{"compound": "InGaZnO4 (amorphous, low density, 5.24 g/cm³)", "system": "O atom (bonded to 2 In and 2 Zn; 3.68 Å from the defect) at an O vacancy (charge 0; the missing O was bonded to 1 In, 1 Ga and 1 Zn; nearest metals In at 1.4 Å, Ga at 1.4 Å, Zn at 2.6 Å, Zn at 3.4 Å and Zn at 3.5 Å)", "method": "r²SCAN", "remark": "such values missed their lab check; a learned potential made the glass", "¹⁷O quadrupolar coupling constant C_Q [MHz]": 1.94, "η (EFG)": 0.44}
{"compound": "In-Ga-Zn oxide (amorphous, 2:1:2 metal atomic ratio)", "system": "O atom (bonded to 2 In and 1 Zn; 3.95 Å from the defect) at an O vacancy (charge +2; the missing O was bonded to 2 In and 1 Zn; nearest metals In at 2.3 Å, In at 2.4 Å, Zn at 2.8 Å, In at 2.8 Å and In at 3.1 Å)", "method": "HSE06 on r2SCAN geometries", "remark": "such values missed their lab check; a learned potential made the glass", "¹⁷O quadrupolar coupling constant C_Q [MHz]": 4.12}